DFT results

According to r2SCAN, Ga1 Si1 Sn1 Y1 [P4/mmm] (biaxial ε∥ = +3%, (110) plane) has a unit-cell edge length a of 4.345 Å, a c-axis length of 9.371 Å, a density ρ of 5.739 g/cc, a ⟨dNN⟩ of 2.897 Å, a distance from tin to the closest atom in its first coordination shell of 3.003 Å and a maximum distance from Sn to its first-shell neighbors of 3.644 Å. At the PBEsol level, Ni8 Zn1 [I4/mmm] (-1% strain applied along the [110] axis) shows a unit-cell edge length a of 7.373 Å, a c-axis length of 3.500 Å, a density ρ of 9.338 g/cc, a ⟨dNN⟩ of 2.434 Å, a distance from nickel to the closest atom in its first coordination shell of 2.425 Å and a maximum distance from Ni to its first-shell neighbors of 2.493 Å.